Calculated properties

r2SCAN meta-GGA run on Mn3Ga2Si4 (Cmcm) finished: lead of parallel spins over the best other order = -70 meV per magnetic atom
r²SCAN+rVV10 run on MoZrAlS5 (P1, no. 1) finished: volume = 20.3 Å³ per atom
r2SCAN meta-GGA run on PdLi2S2 (Immm, no. 71) finished: calculated band gap = 0.86 eV
r2SCAN meta-GGA run on CuMgAs (Pnma, no. 62), (011) slab finished: surface energy = 0.79 J/m²
r2SCAN meta-GGA run on RuAuO3 (C2/m, no. 12) finished: volume = 14.6 Å³ per atom
r²SCAN+rVV10 run on TaFe2As3 (Pnma) finished: energy of formation = -0.11 eV per atom
r²SCAN+rVV10 run on MoS4 (P1, no. 1) finished: bulk modulus = 25 GPa
r²SCAN+rVV10 run on WAu2SiTe5 (P-1, no. 2) finished: volume = 27.4 Å³ per atom
r2SCAN meta-GGA run on TiTaN3 (Amm2) finished: energy of formation = -1.44 eV per atom
r2SCAN meta-GGA run on orthorhombic PtSi (Pnma) finished: shear modulus = 77 GPa, Young's modulus = 202 GPa
r2SCAN meta-GGA run on MoCuSrN3 (P21/c, no. 14), ISPIN = 1 finished: energy of formation = -0.63 eV per atom
r2SCAN meta-GGA run on Hf2Ni5N (Pm) (remark: the magnetic order is undecided) finished: net moment = 0.13 μB per atom